First-principles data

At the r²SCAN+SOC level, SnSiGe (Cm, no. 8) (remark: doubtful: it includes the strain energy of another functional's geometry) shows a formation energy per atom of 0.09 eV per atom.
According to GGA-PBE, AlSbO3 (Pm-3m, no. 221) has a formation energy per atom of -1.86 eV per atom.
According to GGA-PBEsol, BaGaGeH (P3m1) has a formation energy per atom of -0.56 eV per atom.
At the GGA-PBEsol level, ZrHfSr2O6 (P4/m, no. 83) (remark: doubtful: it includes the strain energy of another functional's geometry) shows a formation energy per atom of -3.44 eV per atom.